DFT results

compound; system; theory; remark; energy relative to 0.75 perovskite BaZrO3 + 0.25 perovskite CaZrO3 [meV per formula unit]
Ca-substituted perovskite BaZrO3 (2 Ca on Ba sites per 8 formula units); 1 SQS cell, stress = 0; HSE06 on r²SCAN+rVV10 geometries; "not checked against measurements; the perovskite cell's tilts and polarity may come from its cation order"; 154.9